First-principles data

At the r²SCAN+rVV10 level, tetragonal intermetallic WNi$_3$ (space group I4/mmm) shows an electronic density of states near the Fermi level (within about 0.4 eV) of 0.635 states/eV per atom.
According to MS-B86bl, a Ga atom occupying an Ir lattice site in B2 IrAl (space group Pm$\bar{3}$m) (site fraction 1/16) (remark: doubtful: it includes the strain energy of another functional's geometry) has a substitutional energy of 2.58 eV.
According to r²SCAN+SOC, tetragonal intermetallic NbIr$_8$ (space group I4/mmm) has an electronic density of states near the Fermi level (within about 0.2 eV) of 0.812 states/eV per atom.
According to SevenNet-l3i5 (machine-learned potential), rhombohedral intermetallic CoPd$_2$Ni$_4$ (space group R3m) (remark: without LO-TO splitting) has a highest phonon wavenumber at q = 0 (without LO–TO splitting) of 320 1/cm.